First-principles data

* Al₃CoTi₂ (P6₃/mmc): r2SCAN ratio of absorption cross-section to particle volume for a small sphere suspended in water at wavelengths of 400 to 700 nm 15 μm²/μm³, ratio of absorption cross-section to particle volume for a small sphere suspended in water at wavelengths of 700 to 1350 nm 4.3 μm²/μm³
* Lu-123 (Ba₂Cu₃LuO₇): r2SCAN ⟨q_Bader⟩(Ba) 1.55 e, ⟨q_Bader⟩(Lu) 2.23 e, ⟨q_Bader⟩(Cu) 1.12 e, ⟨q_Bader⟩(O) -1.24 e
* K₃Pm₂Se₆Y (C2/m): r²SCAN+rVV10 (remark: 4f levels left out) distance to the convex hull 2 meV atom⁻¹, ρ_calc 4.54 g/cm^3
* Ir₂PtTe₆ (C2/m): r²SCAN+rVV10 stiffness coefficient c46 5.9 GPa